LiCa3CoO6 (R-3c) / r2SCAN / ΔE$_{f}$ -2.40 eV/atom
HMg$_{15}$NaTe$_{31}$Zn$_{16}$ (Cm, monoclinic) / HSEsol / ΔE$_{f}$ -0.74 eV/atom
STe$_{2}$Y$_{2}$ (R$\bar{3}$m, rhombohedral) / HSE06+D3 / ΔE$_{f}$ -1.79 eV/atom
CISc$_{2}$ (P6$_{3}$/mmc, hexagonal) / r²SCAN+rVV10 / ΔE$_{f}$ -0.93 eV/atom
Mg4Be6O(PO4)6 (P23) / r2SCAN / ΔE$_{f}$ -2.73 eV/atom
HgMo$_{2}$Te$_{4}$ (P$\bar{3}$m1, trigonal) / r²SCAN+rVV10 / ΔE$_{f}$ -0.24 eV/atom
N$_{5}$Pa$_{4}$Zr (I4/m, tetragonal) / PBEsol / ΔE$_{f}$ -1.78 eV/atom
Al$_{7}$In$_{3}$Sb$_{10}$ (Cm, monoclinic) / r²SCAN+rVV10 / ΔE$_{f}$ -0.22 eV/atom
CuLi$_{11}$Mo$_{6}$O$_{24}$ (P1, triclinic) / HSE06 / ΔE$_{f}$ -2.09 eV/atom
LuZnGaO4 (P4122) / HSE06 / ΔE$_{f}$ -2.38 eV/atom
Au$_{2}$Cs$_{2}$Pd (Immm, orthorhombic) / r²SCAN+rVV10 / ΔE$_{f}$ -0.21 eV/atom
CuNTa$_{2}$ (P6$_{3}$/mmc, hexagonal) / r2SCAN / ΔE$_{f}$ -0.46 eV/atom